Relaxed structures from a DFT study of an adlayer of CH2CHCH2 on Ir(100)

They can include metastable forms and reference structures, such as a clean host or a free molecule. Learned potentials proposed many of the starting structures, and made any amorphous part.

A slab (C15H25Ir80), relaxed in rev-vdW-DF2 with the first 48 atoms held:
120
Lattice="10.9144 0 0 0 10.9144 0 0 0 27.5" pbc="T T F"
Ir 0 0 6
Ir 2.729 0 6
Ir 5.457 0 6
Ir 8.186 0 6
Ir 0 2.729 6
Ir 2.729 2.729 6
Ir 5.457 2.729 6
Ir 8.186 2.729 6
Ir 0 5.457 6
Ir 2.729 5.457 6
Ir 5.457 5.457 6
Ir 8.186 5.457 6
Ir 0 8.186 6
Ir 2.729 8.186 6
Ir 5.457 8.186 6
Ir 8.186 8.186 6
Ir 1.364 1.364 7.929
Ir 4.093 1.364 7.929
Ir 6.822 1.364 7.929
Ir 9.55 1.364 7.929
Ir 1.364 4.093 7.929
Ir 4.093 4.093 7.929
Ir 6.822 4.093 7.929
Ir 9.55 4.093 7.929
Ir 1.364 6.822 7.929
Ir 4.093 6.822 7.929
Ir 6.822 6.822 7.929
Ir 9.55 6.822 7.929
Ir 1.364 9.55 7.929
Ir 4.093 9.55 7.929
Ir 6.822 9.55 7.929
Ir 9.55 9.55 7.929
Ir 0 0 9.859
Ir 2.729 0 9.859
Ir 5.457 0 9.859
Ir 8.186 0 9.859
Ir 0 2.729 9.859
Ir 2.729 2.729 9.859
Ir 5.457 2.729 9.859
Ir 8.186 2.729 9.859
Ir 0 5.457 9.859
Ir 2.729 5.457 9.859
Ir 5.457 5.457 9.859
Ir 8.186 5.457 9.859
Ir 0 8.186 9.859
Ir 2.729 8.186 9.859
Ir 5.457 8.186 9.859
Ir 8.186 8.186 9.859
Ir 1.365 1.352 11.806
Ir 4.09 1.367 11.797
Ir 6.834 1.366 11.84
Ir 9.534 1.371 11.837
Ir 1.358 4.099 11.784
Ir 4.105 4.093 11.806
Ir 6.836 4.081 11.847
Ir 9.534 4.083 11.826
Ir 1.375 6.837 11.826
Ir 4.086 6.838 11.838
Ir 6.826 6.811 11.824
Ir 9.547 6.825 11.837
Ir 1.377 9.536 11.847
Ir 4.091 9.538 11.84
Ir 9.56 9.545 11.824
Ir 6.816 9.556 11.821
Ir 0 0.015 13.623
Ir 2.698 2.759 13.624
Ir 0.004 5.453 13.58
Ir 5.442 5.457 13.623
Ir 2.739 0.034 13.681
Ir 5.419 0.039 13.664
Ir 0.031 2.738 13.664
Ir 5.423 2.719 13.68
Ir 8.21 2.696 13.734
Ir 2.719 5.425 13.664
Ir 8.198 5.473 13.733
Ir 2.762 8.162 13.735
Ir 5.494 8.184 13.699
Ir 8.169 8.203 13.652
Ir 10.898 8.173 13.733
Ir 8.188 10.878 13.699
C 2.124 3.331 15.624
C 3.358 0.28 15.703
C 4.794 0.667 15.653
C 5.176 2.105 15.703
C 0.685 2.979 15.678
C 2.476 4.77 15.678
C 6.193 8.347 15.721
C 7.636 8.736 15.67
C 8.026 10.178 15.721
C 7.769 4.096 15.814
C 1.362 8.603 15.814
C 8.388 2.796 15.855
H 6.683 4.14 15.91
C 8.447 5.362 15.854
C 0.095 7.927 15.854
C 2.66 7.981 15.856
H 1.32 9.69 15.911
H 2.686 0.994 16.192
H 0.503 2.006 16.163
H 6.14 2.219 16.198
H 4.459 2.775 16.19
H 9.418 2.76 16.196
H 0.079 3.769 16.15
H 3.448 4.952 16.165
H 1.686 5.376 16.151
H 9.501 5.35 16.152
H 0.105 6.874 16.153
H 2.694 6.951 16.195
H 6.049 7.345 16.153
H 5.544 9.067 16.24
H 3.248 10.229 16.195
H 9.029 10.322 16.152
H 7.307 10.828 16.24
H 5.434 0.03 16.281
H 7.798 1.985 16.285
H 2.748 2.706 16.27
H 7.875 6.171 16.314
H 8.293 8.079 16.259
H 10.2 8.501 16.313
H 3.472 8.569 16.286

A slab (C15H25Ir80), relaxed in rev-vdW-DF2 with the first 48 atoms held:
120
Lattice="10.9144 0 0 0 10.9144 0 0 0 27.5" pbc="T T F"
Ir 0 0 6
Ir 2.729 0 6
Ir 5.457 0 6
Ir 8.186 0 6
Ir 0 2.729 6
Ir 2.729 2.729 6
Ir 5.457 2.729 6
Ir 8.186 2.729 6
Ir 0 5.457 6
Ir 2.729 5.457 6
Ir 5.457 5.457 6
Ir 8.186 5.457 6
Ir 0 8.186 6
Ir 2.729 8.186 6
Ir 5.457 8.186 6
Ir 8.186 8.186 6
Ir 1.364 1.364 7.929
Ir 4.093 1.364 7.929
Ir 6.822 1.364 7.929
Ir 9.55 1.364 7.929
Ir 1.364 4.093 7.929
Ir 4.093 4.093 7.929
Ir 6.822 4.093 7.929
Ir 9.55 4.093 7.929
Ir 1.364 6.822 7.929
Ir 4.093 6.822 7.929
Ir 6.822 6.822 7.929
Ir 9.55 6.822 7.929
Ir 1.364 9.55 7.929
Ir 4.093 9.55 7.929
Ir 6.822 9.55 7.929
Ir 9.55 9.55 7.929
Ir 0 0 9.859
Ir 2.729 0 9.859
Ir 5.457 0 9.859
Ir 8.186 0 9.859
Ir 0 2.729 9.859
Ir 2.729 2.729 9.859
Ir 5.457 2.729 9.859
Ir 8.186 2.729 9.859
Ir 0 5.457 9.859
Ir 2.729 5.457 9.859
Ir 5.457 5.457 9.859
Ir 8.186 5.457 9.859
Ir 0 8.186 9.859
Ir 2.729 8.186 9.859
Ir 5.457 8.186 9.859
Ir 8.186 8.186 9.859
Ir 4.104 1.35 11.799
Ir 1.361 1.367 11.783
Ir 6.834 1.353 11.838
Ir 9.531 1.369 11.828
Ir 1.351 4.109 11.827
Ir 4.085 4.114 11.813
Ir 6.822 4.085 11.798
Ir 9.555 4.095 11.841
Ir 4.087 6.815 11.84
Ir 6.825 6.826 11.837
Ir 9.559 6.811 11.845
Ir 1.369 9.521 11.836
Ir 4.085 9.548 11.806
Ir 6.825 9.556 11.822
Ir 9.558 9.557 11.81
Ir 1.367 6.815 11.872
Ir 0.034 0.029 13.634
Ir 2.706 0.03 13.649
Ir 2.749 2.718 13.575
Ir 5.433 2.714 13.605
Ir 0.02 2.695 13.67
Ir 8.144 2.756 13.702
Ir 2.75 5.418 13.733
Ir 5.473 5.431 13.68
Ir 8.145 5.43 13.675
Ir 10.879 5.433 13.736
Ir 2.784 8.195 13.716
Ir 5.455 8.225 13.654
Ir 8.214 8.218 13.673
Ir 10.889 8.212 13.703
Ir 5.427 10.909 13.693
Ir 8.208 10.895 13.7
C 0.645 0.624 15.623
C 2.101 0.376 15.656
C 0.22 2.036 15.681
C 7.83 3.423 15.717
C 7.496 4.878 15.679
C 6.051 5.234 15.717
C 3.619 8.24 15.716
C 10.235 8.434 15.723
C 4.989 8.832 15.675
C 8.795 8.818 15.681
C 5.121 10.316 15.72
C 8.468 10.272 15.723
C 2.589 4.969 15.827
C 0.032 5.207 15.85
C 1.371 5.738 15.823
H 2.688 1.225 16.048
H 2.504 3.899 16.042
H 1.474 6.813 15.976
H 10.149 2.143 16.15
H 7.025 2.796 16.136
H 3.668 7.207 16.068
H 4.248 10.832 16.118
H 0.962 2.667 16.194
H 8.769 3.235 16.25
H 10.83 4.181 16.18
H 5.42 4.449 16.164
H 5.862 6.205 16.195
H 10.373 7.473 16.215
H 10.894 9.167 16.204
H 2.339 10.38 16.214
H 7.526 10.464 16.234
H 9.24 10.904 16.174
H 3.444 5.419 16.336
H 8.141 5.517 16.303
H 10.185 5.853 16.29
H 8.13 8.179 16.288
H 5.751 8.292 16.262
H 2.889 8.798 16.322
H 5.995 10.662 16.275
H 0.079 10.873 16.283

A slab (C15H25Ir80), relaxed in rev-vdW-DF2 with the first 48 atoms held:
120
Lattice="10.9144 0 0 0 10.9144 0 0 0 27.5" pbc="T T F"
Ir 0 0 6
Ir 2.729 0 6
Ir 5.457 0 6
Ir 8.186 0 6
Ir 0 2.729 6
Ir 2.729 2.729 6
Ir 5.457 2.729 6
Ir 8.186 2.729 6
Ir 0 5.457 6
Ir 2.729 5.457 6
Ir 5.457 5.457 6
Ir 8.186 5.457 6
Ir 0 8.186 6
Ir 2.729 8.186 6
Ir 5.457 8.186 6
Ir 8.186 8.186 6
Ir 1.364 1.364 7.929
Ir 4.093 1.364 7.929
Ir 6.822 1.364 7.929
Ir 9.55 1.364 7.929
Ir 1.364 4.093 7.929
Ir 4.093 4.093 7.929
Ir 6.822 4.093 7.929
Ir 9.55 4.093 7.929
Ir 1.364 6.822 7.929
Ir 4.093 6.822 7.929
Ir 6.822 6.822 7.929
Ir 9.55 6.822 7.929
Ir 1.364 9.55 7.929
Ir 4.093 9.55 7.929
Ir 6.822 9.55 7.929
Ir 9.55 9.55 7.929
Ir 0 0 9.859
Ir 2.729 0 9.859
Ir 5.457 0 9.859
Ir 8.186 0 9.859
Ir 0 2.729 9.859
Ir 2.729 2.729 9.859
Ir 5.457 2.729 9.859
Ir 8.186 2.729 9.859
Ir 0 5.457 9.859
Ir 2.729 5.457 9.859
Ir 5.457 5.457 9.859
Ir 8.186 5.457 9.859
Ir 0 8.186 9.859
Ir 2.729 8.186 9.859
Ir 5.457 8.186 9.859
Ir 8.186 8.186 9.859
Ir 1.37 1.373 11.784
Ir 4.109 1.354 11.816
Ir 6.818 1.351 11.831
Ir 9.532 1.364 11.827
Ir 1.354 4.101 11.824
Ir 4.086 4.097 11.805
Ir 6.824 4.1 11.797
Ir 9.556 4.093 11.843
Ir 4.081 6.815 11.816
Ir 6.853 6.841 11.849
Ir 9.557 6.812 11.844
Ir 1.368 9.53 11.817
Ir 9.548 9.547 11.824
Ir 4.09 9.55 11.805
Ir 6.833 9.552 11.834
Ir 1.36 6.809 11.85
Ir 0.036 0.015 13.64
Ir 2.704 0.031 13.648
Ir 2.745 2.72 13.585
Ir 5.447 5.466 13.602
Ir 0.039 8.197 13.649
Ir 8.201 0.019 13.688
Ir 0.016 2.69 13.682
Ir 5.46 2.741 13.682
Ir 8.14 2.754 13.671
Ir 2.76 5.422 13.744
Ir 8.149 5.423 13.696
Ir 10.894 5.443 13.718
Ir 2.76 8.194 13.695
Ir 5.438 8.197 13.654
Ir 5.422 10.881 13.693
Ir 8.186 8.189 13.775
C 0.648 0.6 15.635
C 2.12 0.429 15.652
C 0.156 2.003 15.698
C 6.043 2.92 15.72
C 7.481 3.322 15.673
C 7.776 4.786 15.71
C 3.512 8.239 15.706
C 9.216 8.24 15.719
C 4.905 8.752 15.667
C 5.147 10.222 15.714
C 2.714 4.894 15.844
C 0.167 5.322 15.828
C 1.555 5.731 15.817
H 10.266 8.584 15.812
C 8.175 9.215 15.808
C 8.376 10.669 15.772
H 2.668 1.32 16.008
H 2.579 3.827 16.044
H 1.703 6.795 15.986
H 9.348 0.08 16.134
H 10.065 2.09 16.133
H 6.937 5.39 16.097
H 3.53 7.214 16.08
H 4.328 10.803 16.146
H 5.884 1.936 16.179
H 0.857 2.66 16.236
H 5.389 3.672 16.191
H 10.858 4.322 16.197
H 9.028 7.279 16.198
H 7.241 8.856 16.235
H 2.418 10.471 16.239
H 6.064 10.473 16.248
H 7.59 0.338 16.264
H 8.147 2.707 16.299
H 8.693 5.008 16.267
H 3.62 5.299 16.306
H 10.434 6.079 16.276
H 5.597 8.141 16.272
H 2.8 8.832 16.299
H 0.141 10.787 16.288

A slab (C18H30Ir80), relaxed in rev-vdW-DF2 with the first 48 atoms held:
128
Lattice="10.9144 0 0 0 10.9144 0 0 0 27.5" pbc="T T F"
Ir 0 0 6
Ir 2.729 0 6
Ir 5.457 0 6
Ir 8.186 0 6
Ir 0 2.729 6
Ir 2.729 2.729 6
Ir 5.457 2.729 6
Ir 8.186 2.729 6
Ir 0 5.457 6
Ir 2.729 5.457 6
Ir 5.457 5.457 6
Ir 8.186 5.457 6
Ir 0 8.186 6
Ir 2.729 8.186 6
Ir 5.457 8.186 6
Ir 8.186 8.186 6
Ir 1.364 1.364 7.929
Ir 4.093 1.364 7.929
Ir 6.822 1.364 7.929
Ir 9.55 1.364 7.929
Ir 1.364 4.093 7.929
Ir 4.093 4.093 7.929
Ir 6.822 4.093 7.929
Ir 9.55 4.093 7.929
Ir 1.364 6.822 7.929
Ir 4.093 6.822 7.929
Ir 6.822 6.822 7.929
Ir 9.55 6.822 7.929
Ir 1.364 9.55 7.929
Ir 4.093 9.55 7.929
Ir 6.822 9.55 7.929
Ir 9.55 9.55 7.929
Ir 0 0 9.859
Ir 2.729 0 9.859
Ir 5.457 0 9.859
Ir 8.186 0 9.859
Ir 0 2.729 9.859
Ir 2.729 2.729 9.859
Ir 5.457 2.729 9.859
Ir 8.186 2.729 9.859
Ir 0 5.457 9.859
Ir 2.729 5.457 9.859
Ir 5.457 5.457 9.859
Ir 8.186 5.457 9.859
Ir 0 8.186 9.859
Ir 2.729 8.186 9.859
Ir 5.457 8.186 9.859
Ir 8.186 8.186 9.859
Ir 1.361 1.364 11.779
Ir 4.115 1.356 11.826
Ir 9.521 1.371 11.827
Ir 1.357 4.108 11.818
Ir 4.103 4.101 11.84
Ir 6.808 4.072 11.821
Ir 9.558 4.095 11.831
Ir 4.087 6.805 11.833
Ir 6.823 6.824 11.822
Ir 9.566 6.819 11.828
Ir 1.364 9.521 11.828
Ir 4.079 9.55 11.807
Ir 6.824 9.562 11.815
Ir 9.556 9.561 11.801
Ir 6.819 1.369 11.865
Ir 1.37 6.817 11.859
Ir 0.019 0.024 13.622
Ir 2.716 2.716 13.565
Ir 8.17 5.47 13.628
Ir 5.451 8.208 13.633
Ir 2.69 0.021 13.658
Ir 0.016 2.694 13.666
Ir 8.176 2.783 13.712
Ir 2.75 5.416 13.732
Ir 10.894 5.438 13.72
Ir 5.492 5.455 13.697
Ir 2.777 8.184 13.707
Ir 8.213 8.226 13.658
Ir 10.887 8.213 13.697
Ir 5.425 10.874 13.69
Ir 8.2 10.898 13.7
Ir 5.434 2.7 13.75
C 0.572 0.589 15.617
C 2.012 0.267 15.665
C 0.207 2.019 15.676
C 8.114 3.738 15.671
C 7.658 5.152 15.663
C 6.202 5.449 15.717
C 3.591 8.163 15.705
C 10.219 8.427 15.715
C 4.962 8.736 15.652
C 8.777 8.81 15.67
C 5.084 10.21 15.695
C 8.431 10.259 15.72
H 4.177 1.657 15.76
C 4.888 2.483 15.837
C 2.596 4.991 15.826
C 0.083 5.225 15.83
C 1.405 5.79 15.81
H 2.442 3.93 16.046
H 1.5 6.863 15.967
H 3.635 7.128 16.042
H 4.32 3.382 16.095
H 9.117 3.651 16.084
H 6.007 6.441 16.136
H 4.201 10.701 16.105
H 2.602 1.055 16.16
H 10.144 2.163 16.154
H 0.98 2.618 16.184
H 7.426 3.067 16.188
H 0.033 4.195 16.164
H 8.286 5.855 16.231
H 10.349 7.461 16.202
H 10.877 9.152 16.208
H 2.184 10.223 16.164
H 7.477 10.419 16.218
H 9.178 10.904 16.196
H 5.62 4.693 16.253
H 3.472 5.397 16.339
H 10.217 5.833 16.289
H 5.721 8.213 16.255
H 8.113 8.165 16.272
H 2.885 8.723 16.337
H 5.949 10.536 16.268
H 10.879 10.866 16.267
H 6.526 1.349 16.803
C 5.813 2.164 16.951
C 5.769 2.752 18.158
H 5.075 3.57 18.372
H 6.422 2.432 18.971

A slab (C18H30Ir80), relaxed in rev-vdW-DF2 with the first 48 atoms held:
128
Lattice="10.9144 0 0 0 10.9144 0 0 0 27.5" pbc="T T F"
Ir 0 0 6
Ir 2.729 0 6
Ir 5.457 0 6
Ir 8.186 0 6
Ir 0 2.729 6
Ir 2.729 2.729 6
Ir 5.457 2.729 6
Ir 8.186 2.729 6
Ir 0 5.457 6
Ir 2.729 5.457 6
Ir 5.457 5.457 6
Ir 8.186 5.457 6
Ir 0 8.186 6
Ir 2.729 8.186 6
Ir 5.457 8.186 6
Ir 8.186 8.186 6
Ir 1.364 1.364 7.929
Ir 4.093 1.364 7.929
Ir 6.822 1.364 7.929
Ir 9.55 1.364 7.929
Ir 1.364 4.093 7.929
Ir 4.093 4.093 7.929
Ir 6.822 4.093 7.929
Ir 9.55 4.093 7.929
Ir 1.364 6.822 7.929
Ir 4.093 6.822 7.929
Ir 6.822 6.822 7.929
Ir 9.55 6.822 7.929
Ir 1.364 9.55 7.929
Ir 4.093 9.55 7.929
Ir 6.822 9.55 7.929
Ir 9.55 9.55 7.929
Ir 0 0 9.859
Ir 2.729 0 9.859
Ir 5.457 0 9.859
Ir 8.186 0 9.859
Ir 0 2.729 9.859
Ir 2.729 2.729 9.859
Ir 5.457 2.729 9.859
Ir 8.186 2.729 9.859
Ir 0 5.457 9.859
Ir 2.729 5.457 9.859
Ir 5.457 5.457 9.859
Ir 8.186 5.457 9.859
Ir 0 8.186 9.859
Ir 2.729 8.186 9.859
Ir 5.457 8.186 9.859
Ir 8.186 8.186 9.859
Ir 1.363 1.367 11.777
Ir 4.108 1.357 11.816
Ir 6.807 1.367 11.845
Ir 9.521 1.375 11.814
Ir 1.359 4.114 11.818
Ir 4.104 4.107 11.839
Ir 6.813 4.079 11.833
Ir 9.559 4.094 11.826
Ir 4.089 6.808 11.833
Ir 6.828 6.812 11.832
Ir 9.551 6.803 11.837
Ir 1.364 9.524 11.829
Ir 4.077 9.552 11.804
Ir 6.825 9.556 11.813
Ir 9.555 9.555 11.801
Ir 1.366 6.819 11.859
Ir 0.015 0.031 13.622
Ir 2.722 2.72 13.567
Ir 5.455 8.216 13.635
Ir 2.685 0.03 13.659
Ir 0.016 2.7 13.656
Ir 5.424 2.703 13.738
Ir 8.187 2.686 13.667
Ir 2.754 5.422 13.739
Ir 10.905 5.441 13.713
Ir 5.478 5.464 13.699
Ir 8.193 5.497 13.734
Ir 2.779 8.194 13.707
Ir 8.214 8.222 13.658
Ir 10.887 8.216 13.694
Ir 5.424 10.882 13.68
Ir 8.198 10.903 13.691
C 8.172 4.18 15.53
C 0.547 0.635 15.614
H 7.489 3.31 15.622
C 4.979 8.788 15.649
C 1.997 0.338 15.658
C 0.156 2.059 15.676
C 6.045 5.561 15.745
C 3.608 8.208 15.702
C 10.241 8.455 15.713
C 8.796 8.821 15.663
C 5.074 10.264 15.691
C 8.423 10.262 15.711
C 2.643 4.999 15.84
C 0.133 5.265 15.819
C 7.519 5.453 15.753
C 1.465 5.812 15.81
H 4.358 1.617 15.853
C 5.022 2.483 15.852
H 9.129 4.028 16.015
H 1.568 6.884 15.969
H 2.584 1.155 16.113
H 10.079 2.199 16.136
H 2.487 3.938 16.06
H 3.648 7.176 16.051
H 4.167 10.728 16.079
H 9.147 0.006 16.204
H 0.913 2.665 16.199
H 4.424 3.343 16.175
H 0.076 4.238 16.163
H 5.564 4.716 16.243
H 5.697 6.497 16.19
H 10.385 7.498 16.215
H 10.894 9.192 16.195
H 2.188 10.315 16.19
H 7.456 10.389 16.194
H 3.525 5.406 16.338
H 10.277 5.884 16.282
H 8.141 8.176 16.273
H 5.746 8.281 16.255
H 2.898 8.777 16.323
H 5.916 10.63 16.279
H 10.869 10.9 16.267
H 8.083 6.181 16.35
H 6.845 1.459 16.562
C 6.114 2.231 16.825
C 6.241 2.845 18.012
H 5.547 3.627 18.332
H 7.039 2.577 18.707

A slab (C18H30Ir80), relaxed in rev-vdW-DF2 with the first 48 atoms held:
128
Lattice="10.9144 0 0 0 10.9144 0 0 0 27.5" pbc="T T F"
Ir 0 0 6
Ir 2.729 0 6
Ir 5.457 0 6
Ir 8.186 0 6
Ir 0 2.729 6
Ir 2.729 2.729 6
Ir 5.457 2.729 6
Ir 8.186 2.729 6
Ir 0 5.457 6
Ir 2.729 5.457 6
Ir 5.457 5.457 6
Ir 8.186 5.457 6
Ir 0 8.186 6
Ir 2.729 8.186 6
Ir 5.457 8.186 6
Ir 8.186 8.186 6
Ir 1.364 1.364 7.929
Ir 4.093 1.364 7.929
Ir 6.822 1.364 7.929
Ir 9.55 1.364 7.929
Ir 1.364 4.093 7.929
Ir 4.093 4.093 7.929
Ir 6.822 4.093 7.929
Ir 9.55 4.093 7.929
Ir 1.364 6.822 7.929
Ir 4.093 6.822 7.929
Ir 6.822 6.822 7.929
Ir 9.55 6.822 7.929
Ir 1.364 9.55 7.929
Ir 4.093 9.55 7.929
Ir 6.822 9.55 7.929
Ir 9.55 9.55 7.929
Ir 0 0 9.859
Ir 2.729 0 9.859
Ir 5.457 0 9.859
Ir 8.186 0 9.859
Ir 0 2.729 9.859
Ir 2.729 2.729 9.859
Ir 5.457 2.729 9.859
Ir 8.186 2.729 9.859
Ir 0 5.457 9.859
Ir 2.729 5.457 9.859
Ir 5.457 5.457 9.859
Ir 8.186 5.457 9.859
Ir 0 8.186 9.859
Ir 2.729 8.186 9.859
Ir 5.457 8.186 9.859
Ir 8.186 8.186 9.859
Ir 6.84 1.348 11.828
Ir 1.36 1.36 11.805
Ir 4.086 1.361 11.826
Ir 9.533 1.354 11.827
Ir 1.361 4.087 11.778
Ir 4.115 4.106 11.814
Ir 6.82 4.077 11.787
Ir 9.558 4.089 11.801
Ir 1.365 6.835 11.822
Ir 6.802 6.835 11.824
Ir 9.56 6.818 11.822
Ir 6.793 9.556 11.834
Ir 9.573 9.57 11.823
Ir 4.102 6.837 11.854
Ir 1.371 9.541 11.854
Ir 4.081 9.56 11.855
Ir 5.475 2.765 13.636
Ir 10.907 2.755 13.609
Ir 2.715 5.429 13.633
Ir 8.185 5.44 13.622
Ir 8.187 8.184 13.609
Ir 2.714 0.033 13.684
Ir 5.462 0.049 13.723
Ir 2.721 2.772 13.659
Ir 8.197 2.767 13.69
Ir 0.045 5.416 13.682
Ir 5.519 5.436 13.7
Ir 2.676 8.174 13.735
Ir 5.45 8.245 13.74
Ir 10.866 8.163 13.704
Ir 8.187 10.86 13.717
Ir 0.003 10.899 13.753
H 5.495 2.41 15.395
C 5.323 1.22 15.517
C 10.835 1.263 15.575
C 2.217 4.879 15.637
C 8.632 8.505 15.642
C 2.259 0.293 15.737
H 0.396 2.26 15.671
C 2.674 3.472 15.683
C 8.166 3.531 15.702
C 7.759 4.963 15.652
C 0.74 5.112 15.69
C 6.296 5.267 15.713
C 10.047 8.068 15.694
C 8.291 9.948 15.695
C 0.793 0.135 15.773
H 4.282 1.197 15.827
H 4.229 6.621 15.825
C 4.011 7.686 15.781
C 2.618 8.038 15.849
C 5.152 8.557 15.849
H 9.836 1.243 16.006
H 10.084 7.026 16.013
H 2.563 1.28 16.075
H 3.694 3.388 16.083
H 9.177 3.408 16.113
H 0.178 4.279 16.141
H 4.955 9.594 16.125
H 7.285 10.072 16.096
H 5.705 4.484 16.218
H 8.397 5.647 16.236
H 0.503 6.025 16.244
H 6.12 6.231 16.201
H 1.953 7.236 16.162
H 7.942 7.852 16.2
H 1.997 2.852 16.291
H 7.455 2.918 16.269
H 2.799 5.543 16.291
H 10.704 8.671 16.338
H 2.348 8.977 16.317
H 2.822 10.473 16.317
H 9.009 10.545 16.279
H 6.028 8.149 16.363
H 0.388 10.219 16.356
H 7.245 1.098 16.602
C 6.167 0.981 16.706
C 5.659 0.637 17.902
H 4.582 0.518 18.055
H 6.307 0.456 18.761

A slab (C18H30Ir80), relaxed in rev-vdW-DF2 with the first 48 atoms held:
128
Lattice="10.9144 0 0 0 10.9144 0 0 0 27.5" pbc="T T F"
Ir 0 0 6
Ir 2.729 0 6
Ir 5.457 0 6
Ir 8.186 0 6
Ir 0 2.729 6
Ir 2.729 2.729 6
Ir 5.457 2.729 6
Ir 8.186 2.729 6
Ir 0 5.457 6
Ir 2.729 5.457 6
Ir 5.457 5.457 6
Ir 8.186 5.457 6
Ir 0 8.186 6
Ir 2.729 8.186 6
Ir 5.457 8.186 6
Ir 8.186 8.186 6
Ir 1.364 1.364 7.929
Ir 4.093 1.364 7.929
Ir 6.822 1.364 7.929
Ir 9.55 1.364 7.929
Ir 1.364 4.093 7.929
Ir 4.093 4.093 7.929
Ir 6.822 4.093 7.929
Ir 9.55 4.093 7.929
Ir 1.364 6.822 7.929
Ir 4.093 6.822 7.929
Ir 6.822 6.822 7.929
Ir 9.55 6.822 7.929
Ir 1.364 9.55 7.929
Ir 4.093 9.55 7.929
Ir 6.822 9.55 7.929
Ir 9.55 9.55 7.929
Ir 0 0 9.859
Ir 2.729 0 9.859
Ir 5.457 0 9.859
Ir 8.186 0 9.859
Ir 0 2.729 9.859
Ir 2.729 2.729 9.859
Ir 5.457 2.729 9.859
Ir 8.186 2.729 9.859
Ir 0 5.457 9.859
Ir 2.729 5.457 9.859
Ir 5.457 5.457 9.859
Ir 8.186 5.457 9.859
Ir 0 8.186 9.859
Ir 2.729 8.186 9.859
Ir 5.457 8.186 9.859
Ir 8.186 8.186 9.859
Ir 1.363 1.367 11.775
Ir 4.112 1.355 11.823
Ir 9.526 1.371 11.821
Ir 1.351 4.103 11.818
Ir 4.101 4.104 11.84
Ir 6.809 4.081 11.82
Ir 9.559 4.093 11.836
Ir 1.362 6.814 11.849
Ir 4.093 6.806 11.831
Ir 6.841 6.844 11.837
Ir 9.563 6.816 11.825
Ir 1.365 9.527 11.809
Ir 4.086 9.549 11.804
Ir 6.83 9.562 11.824
Ir 9.55 9.552 11.81
Ir 6.812 1.371 11.853
Ir 0.027 0.009 13.619
Ir 2.712 2.717 13.562
Ir 8.17 5.459 13.637
Ir 5.441 8.204 13.637
Ir 2.694 0.02 13.652
Ir 8.199 0.026 13.677
Ir 0.012 2.679 13.681
Ir 5.433 2.7 13.748
Ir 8.169 2.778 13.701
Ir 2.745 5.414 13.722
Ir 10.887 5.445 13.731
Ir 5.491 5.455 13.693
Ir 0.038 8.197 13.656
Ir 2.758 8.184 13.69
Ir 5.422 10.87 13.694
Ir 8.172 8.215 13.76
C 0.596 0.512 15.623
C 9.374 8.292 15.617
C 4.898 8.698 15.648
C 2.057 0.298 15.66
H 4.144 1.651 15.718
C 0.15 1.928 15.684
C 8.068 3.634 15.682
C 7.64 5.058 15.662
C 6.194 5.406 15.711
C 3.509 8.178 15.698
H 10.38 8.763 15.708
C 5.127 10.162 15.7
C 8.354 10.633 15.748
C 4.817 2.503 15.829
C 2.552 5.002 15.814
C 0.039 5.264 15.85
C 1.364 5.809 15.806
C 8.24 9.164 15.772
H 4.214 3.393 16.018
H 2.377 3.945 16.038
H 1.467 6.883 15.953
H 3.528 7.146 16.048
H 9.297 0.098 16.135
H 2.582 1.154 16.112
H 10.066 2.024 16.125
H 9.069 3.54 16.105
H 6.042 6.406 16.132
H 9.308 7.333 16.122
H 7.537 0.247 16.24
H 0.872 2.56 16.228
H 7.374 2.968 16.2
H 10.875 4.233 16.187
H 5.576 4.678 16.239
H 2.319 10.302 16.201
H 6.049 10.394 16.231
H 4.306 10.72 16.159
H 3.429 5.398 16.335
H 8.274 5.728 16.262
H 10.209 5.909 16.314
H 5.605 8.119 16.263
H 7.382 8.733 16.294
H 2.811 8.756 16.322
H 0.053 10.724 16.273
H 6.276 1.338 17.009
C 5.646 2.23 17.023
C 5.578 2.921 18.174
H 4.946 3.807 18.277
H 6.145 2.614 19.055
